Simulation summary

BLYP predicts that YPdAl₅ [P4/mmm, No. 123] has a D(E) averaged from about 0.2 eV below to about 0.2 eV above EF of 0.342 states/eV per atom.